Simulation summary

Formula, Symmetry, System, lab value, Functional, Remark, Result
PdAu2In, P3m1, -1.5% uniaxial strain along [11-20], -, r2SCAN meta-GGA, -, theoretical VBM–CBM gap 0.00 eV
TiSiC2, #25, -, -, DFT-LDA, -, density of states within about 0.2 eV of the Fermi energy 0.414 states/eV per atom
Ir3Ag2Co2, #8, +1.6% (001) biaxial strain, -, HSE06 hybrid DFT, doubtful: it relaxed to a cell whose proportions differ from the given one's by over 8%, theoretical VBM–CBM gap 0.00 eV
L10 PtCo, -, -, -, GW (G0W0 from PBEsol), -, density of states within about 0.2 eV of the Fermi energy 1.195 states/eV per atom; spin polarisation in the vicinity of the Fermi level -71.13 %
Cr2CuTe4, #227, parallel spin configuration, "Cr2CuTe4 (spinel, Fd-3m): saturation moment per atom = 0.704 μB (4 K)", DFT-LDA, -, net spin moment 0.74 μB per atom
Nb2WMoO8, Cmmm, -, -, DFT (PBEsol), doubtful, ΔEf -2.26 eV/atom
Ga2Cu3Pt3, #47, lattice fixed to that of Ag3Cu3Ga2, -, DFT (PBEsol), -, theoretical VBM–CBM gap 0.00 eV
PdFe7, #139, -, -, r2SCAN meta-GGA, -, volume 12.3 A^3/atom
Bi2Sb2STe5, #160, +1% uniaxial deformation along [11-20], -, HSE06+D3, -, theoretical VBM–CBM gap 0.74 eV
TiScGeN, #164, -, -, HSE06 hybrid DFT, -, bulk modulus B0 149 GPa
GaHgCsF6, #149, -, -, SCAN0, -, theoretical smallest direct gap 6.233 eV
SnAg2SSe2, #36, "+2.25% shear, axes [010] and [100]", -, SOGGA, -, E_strained − E_unstrained 0.480 meV per atom; τ_shear 0.274 GPa